First-principles data

SiCl4(ads) → SiCl3(ads) + Cl(ads) on Si-terminated Mo3Si(110) by harmonic transition-state theory on rev-vdW-DF2 (remark: this method missed its lab check on barriers; DFT didn't follow the whole path) -> log10 of the forward rate constant in s⁻¹ at 200 °C 9.4, log10 of the forward rate constant in s⁻¹ at 300 °C 9.9, log10 of the forward rate constant in s⁻¹ at 400 °C 10.2, base-10 logarithm of the per-site reverse rate constant in s⁻¹ at 300 °C and unit coverages -0.5, log10 of the reactive sticking probability at 300 °C -2.4
BN (boron nitride) (F-43m, cubic), intrinsic stacking fault (ISF) on (111), ε∥ = −2% (biaxial, in-plane, tension positive) by PBEsol on r2SCAN geometries (remark: not checked against measurements) -> planar fault energy 121 mJ/m²
CoCp(CO)2 adsorbed on a free sheet of graphene, molecular adsorption, coverage 0.77 nm⁻² by rev-vdW-DF2//r2SCAN+rVV10 (remark: not checked against measurements) -> adsorption energy (negative if bound) -0.49 eV
CaSi (calcium monosilicide) (Cmcm, orthorhombic), Ca excess of 0.2 at.% by r2SCAN + transition-state theory with r2SCAN vibrations (remark: this method missed its lab check on diffusion in compounds; a lower path may exist; uses lower magnetic states in which it wasn't relaxed) -> Ea of the net-transport (non-tracer) diffusivity of Ca along b at 300 °C 2.62 eV, log₁₀(Db / cm² s⁻¹) for net Ca transport at 100 °C (non-tracer) -41.4, log₁₀(Db / cm² s⁻¹) for net Ca transport at 300 °C (non-tracer) -28.2, log₁₀(Db / cm² s⁻¹) for net Ca transport at 400 °C (non-tracer) -24.9, pre-exponential factor of the net-transport (non-tracer) diffusion coefficient of Ca along the b axis 6e-06 cm²/s, ΔV* for Ca diffusion ∥ b (net transport, not tracer) 0.41 atomic volumes
Al(C2H5)3F* dissociation to Al(C2H5)2F* + C2H5* on Al3Ta(110)-Al by r2SCAN+rVV10//rev-vdW-DF2 (remark: the same calculation in rev-vdW-DF2 missed its lab check) -> activation energy from the adsorbed reactant 0.60 eV
WC-type tantalum nitride, nitrogen-vacancy-assisted migration of nitrogen-site oxygen, path: the lowest for long-range travel within one plane by RPBE (remark: a rival form or path lies close; not checked against measurements) -> minimum eigenvalue of ΔPij = Pij(saddle) − ⟨Pij(ground state)⟩, averaged over orientations, P being the elastic dipole tensor (positive for expansion) 0.2 eV, intermediate principal value of the saddle-point elastic dipole tensor relative to the orientation-averaged ground state (positive = expansive) 5.2 eV, largest eigenvalue of ΔPij = Pij(saddle) − ⟨Pij(ground state)⟩ averaged over orientations (positive for lattice expansion) 11.1 eV
initial complex of PtF6 with BH3 on the gas-phase ligand-exchange pathway to PtHF5 + BH2F, in the S = 1 spin state by PW6B95-D3(BJ)//ωB97X-D3(BJ) (remark: not checked against measurements; strong spin-orbit coupling is left out) -> enthalpy relative to the separated reactants at 298 K -217.8 kJ mol⁻¹
reactant complex of the gas-phase abstraction Ir(MeCp)(cod) + CH3 → Ir(cyclo[C(CH2)CHCHCHCH])(cod) + CH4, doublet; cod: 1,5-cyclooctadiene by PW6B95-D3(BJ)//ωB97X-D3(BJ) (remark: not checked against measurements) -> enthalpy relative to the separated reactants at 298 K -8.5 kJ mol⁻¹
GeTe (germanium telluride) (R3m, rhombohedral), polar rhombohedral structure by r2SCAN meta-GGA -> a-axis lattice constant 4.190 Å, lattice parameter c 11.051 Å
alpha-quartz SiO2 (P3221), C on Si's site next to F on O's site, charge 0, spin 1/2, about C1 symmetry, nucleus: O with 1 C at 1.37 Å and 1 Si at 1.64 Å, 1.37 Å from the atom with the most spin by HSE06 hybrid DFT -> ¹⁷O principal hyperfine coupling constant (smallest in magnitude) 8.68 MHz, oxygen-17 hyperfine interaction tensor eigenvalue with the middle absolute value 9.26 MHz, oxygen-17 hyperfine interaction tensor eigenvalue farthest from zero -42.9 MHz, core-polarisation term of the isotropic ¹⁷O HFCC 12.6 MHz
AlN (P63mc), ordered alloy with Si on 1 of 8 Al sites, wurtzite structure, neutral Al7SiN8 cell of symmetry P3m1, in tension along [0001], other stresses relaxed by GGA-PBEsol -> σ_true (tension, ε = 1%) 2.68 GPa, σ_true (tension, ε = 2.5%) 7.11 GPa, σ_true (tension, ε = 5%) 14.8 GPa, σ_true (tension, ε = 7.5%) 22.0 GPa, σ_true (tension, ε = 10%) 28.0 GPa, σ_true (tension, ε = 12.5%) 31.0 GPa
Ir thermal ALD (CpIr(CH2CHCHCH2)/purge/H2O/purge) on Ir(111), doses: 10 Pa for 2 s then 100 Pa for 10 s, with 5 s purges by a mean-field microkinetic model on optB88-vdW//rev-vdW-DF2 (worse than guessing on published processes) (remark: this model missed its lab check; the model has no sink for the precursor's carbon, so any that stays limits growth; no sign that the precursor is stable) -> atomic layer deposition window, upper temperature (scanned 50–400 °C) 400 °C
incorporated water (one molecule, as H2O or two hydroxyls) in amorphous In-Ga-Zn-O with [In]:[Ga]:[Zn] = 2:1:2, at a site beside a void where it rests at charge 0 as two hydroxyls, with O bonded to Zn at 2.09 Å, In at 2.25 Å, In at 2.29 Å, and O bonded to Zn at 1.95 Å, In at 2.30 Å, Fermi level at the conduction band minimum, against water vapour by HSE06 (relaxed in HSE06) (remark: a learned potential made the glass; not checked against measurements, and a related check on crystals missed; without dispersion; one site in one model) -> E^f (q = 0) -1.16 eV
amorphous In-Ga oxide (In:Ga = 3:1), Ga atom (bonded to 4 O at 1.78 to 1.90 Å), defect-free, quenched sample 4 by r2SCAN meta-GGA (remark: such values missed their lab check; a learned potential made the glass) -> quadrupole interaction constant C_Q of the ⁷¹Ga nucleus -18.5 MHz, electric-field-gradient (EFG) asymmetry η 0.66
HfO2 (Pca21), Sr on Hf's site by r2SCAN meta-GGA -> Bader charge on Sr for defect charge state q = +2 1.62 e, Bader charge on Sr for defect charge state q = -2 1.58 e
bare W(110), reaction AlCl3 → AlCl2* + Cl*, 1.13 nm² cell, gas at 10 Pa by transition-state theory on optB88-vdW//r2SCAN+rVV10 (remark: r2SCAN+rVV10 missed its lab check on sticking probabilities; an upper limit; no saddle was found) -> log10 of the net turnover frequency in s⁻¹ at 150 °C, neglecting competing reactions 4.3, log10 of the net turnover frequency in s⁻¹ at 250 °C, neglecting competing reactions 4.3, log10 of the net turnover frequency in s⁻¹ at 350 °C, neglecting competing reactions 4.3, log10 of the net turnover frequency in s⁻¹ at 450 °C, neglecting competing reactions 4.2